DFT results

| Formula | Case | Theory | Remark | Ir-C distance in the transition state (breaking bond) [Å] | Magnitude of the transition state's imaginary frequency (rigid slab) [cm-1] | Net Bader charge on the adsorbate in the transition state [e] | Zero-point correction to the forward barrier [eV] |
|---|---|---|---|---|---|---|---|
| CO loss from IrCl(CO)2* to give IrCl(CO)* and CO* on Ir(111) with a pre-existing adlayer of 3.9 CO per nm² | 1.03 nm² cell | rev-vdW-DF2 | the barrier may be too high, as the path starts above the reactants' lowest state | 2.35 | 191 | -0.37 | -0.05 |
| elementary step Ir(CH2CHCH)* → Ir* + CH2CHCH* on the Si termination of IrSi(011) (cell with b < a < c) | - | rev-vdW-DF2 | the surface itself rearranges | 2.91 | 115 | -2.04 | -0.05 |